First-principles data

iron aluminum boride Fe₃AlB₄ in Pmmm, #47 / r2SCAN meta-GGA / bulk modulus: 194 GPa
Pt₅Ga₃ intermetallic in Cmmm, #65, (311) facet / r2SCAN meta-GGA / surface energy: 1.38 J/m²